Calculations on SnGe3C2 in P3m1 with LDA (VWN) yield a calculated Eg of 0.0 eV. Calculations on Hg4SnSe2Te3 in R3m with r²SCAN-L (remark: doubtful) yield a density of states within about 0.2 eV of the Fermi energy of 0.256 states/eV per atom. Calculations on SnWSr4O8 in P4/mmm (+4.5% strain along the [100] axis, no transverse cell relaxation) with r2SCAN yield a density of states within about 0.4 eV of the Fermi energy of 0.229 states/eV per atom, a strain-induced change in total energy of 21.36 meV/atom and a uniaxial stress (tension positive) of 9.724 GPa. With LAK, we obtain for InHfSc2 in P4/mmm a ΔEf of -0.2 eV/atom. Calculations on Hf2SiGeO8 in Pmma with PBEsol yield a hole effective mass (harmonic mean over directions) of 1.764 m₀. With PET-OMat-S (machine-learned potential), we obtain for EuB6 in Pm-3m a longitudinal wave velocity of the polycrystalline aggregate of 7.243 km/s, an isotropic aggregate VS of 4.166 km/s and a θD^el of 633.4 K. When it is measured, the Debye temperature is 735 K. With HSE06@PBE, we obtain for LiLuF4 in P2/c a calculated direct band gap of 10.08 eV. Experimentally, LiLuF4 (scheelite, I41/a) has a band gap of 10.4 eV (single crystal). With PBEsol, we obtain for ZnCd2S2Se in I4mm an atomic volume of 20 Å3/atom. Calculations on Sn5C3Ge2 in P3m1 with r2SCAN yield a calculated density of 6.217 g cm⁻³, an average nearest-neighbour interatomic distance of 2.289 Å, a lattice parameter along the a axis of 3.837 Å and a c-axis lattice parameter of 16.23 Å. Calculations on NbWCo3 in Cc with HISS yield a calculated Eg of 0.0 eV. With SevenNet-0 (machine-learned potential), we obtain for Si4CSn3 in R3m (at 3 GPa) (remark: doubtful: it relaxed to a cell whose proportions differ from the given one's by over 8%) an atomic volume of 22 Å3/atom. Calculations on BiNa2CsSe4 in I-42m with r2SCAN yield an electron band mass of 0.77 m₀. With EAM (force field), we obtain for PtPdCo3 in Imm2 a bulk modulus K of 206 GPa. With r2SCAN, we obtain for GaAgSe2O8 in C2/m a calculated direct band gap of 1.775 eV. Calculations on Ni9Rh2Cr in P4/mmm with LDA (remark: doubtful) yield a lowest optical phonon frequency at Γ (imaginary shown as negative) of 111.6 1/cm. With HSEsol, we obtain for Fe3Rh in Pmmn (remark: doubtful: it relaxed to a cell whose proportions differ from the given one's by over 8%) a density of states within about 0.2 eV of the Fermi energy of 0.492 states/eV per atom, a spin polarisation near the Fermi level of -59.39 % and a largest local spin magnetic moment μ_spin of 3.345 Bohr magnetons. With PBEsol+DMFT, we obtain for Au4Ti in I4/m (-2% biaxial strain parallel to (001)) a largest long-lived d-shell local moment in the paramagnetic state of 0.330 Bohr magnetons, a largest instantaneous d-shell moment m_inst of 1.681 Bohr magnetons and a quasiparticle mass renormalisation of 1.258. Calculations on BiInCsH in P3m1 with HSE06 yield a calculated Eg of 0.5 eV. Calculations on Cu3Pt2 in R-3m with r2SCAN yield a calculated density of 14.52 g cm⁻³, an average nearest-neighbour interatomic distance of 2.557 Å, a lattice parameter along the a axis of 2.681 Å, a c-axis lattice parameter of 32.02 Å and an average Pt-site bond length (12 nearest neighbors) of 2.728 Å. With rVV10, we obtain for C8H6Se2 in P21/c (at a pressure of 1.5 GPa) (remark: without LO-TO splitting) a highest Γ-point phonon frequency of 3167 1/cm. Calculations on BaSb2Nb2O9 in I4/mmm with vdW-DF (remark: doubtful: it includes the strain energy of another functional's geometry) yield a ΔEf of -2.4 eV/atom. With PBEsol, we obtain for BiPbAu in F-43m (remark: doubtful: the k-mesh, or the interpolation on it, may be too coarse) a mean Fermi speed of 8.168 10⁵ m/s. With PBEsol, we obtain for Zr4Pt4SiGe3 in Pm a density of states within about 0.4 eV of the Fermi energy of 0.282 states/eV per atom, a Voigt–Reuss–Hill shear modulus of 96.03 GPa, a VRH-averaged elastic modulus E of 246.5 GPa, a VRH Poisson's ratio of 0.283, a longitudinal wave velocity of the polycrystalline aggregate of 5.236 km/s and an isotropic aggregate VS of 2.878 km/s. Calculations on Fe6NiGe6 in Immm with MACE-MPA-0 (machine-learned potential) yield a Voigt–Reuss–Hill shear modulus of 58.75 GPa, a VRH-averaged elastic modulus E of 152.7 GPa, a VRH Poisson's ratio of 0.299, a longitudinal wave velocity of the polycrystalline aggregate of 5.091 km/s, an isotropic aggregate VS of 2.724 km/s and a θD^el of 381.5 K.